Simulation summary

Q: What does GGA-PBEsol give for CsKPtF6 (space group F-43m) (+2% uniaxial strain along [111])?
A: The cell length a is 8.729 Å, the D$_{calc}$ is 4.806 g cm⁻³, the ⟨d$_{NN}$⟩ is 2.189 Å, the minimum first-shell coordination distance d$_{min}$ of F is 1.951 Å, the maximum first-shell F–neighbour separation r$_{max}$ is 1.952 Å and the mean transverse strain ε$_{trans}$ is -0.594 %.